Computed values

With CCSD(T) on pairs of molecules (with Hartree-Fock, MP2 and D4 for the rest), we obtain for white elemental phosphorus (space group P1̄, No. 2) a lattice energy at the CCSD(T) level of 67.3 kJ mol⁻¹.
Calculations on orthorhombic carbonyl azide (CON₆) (space group Pnma, No. 62) with CCSD(T) on pairs of molecules (with Hartree-Fock, MP2 and D4 for the rest) yield a lattice energy at the CCSD(T) level of 68.4 kJ mol⁻¹.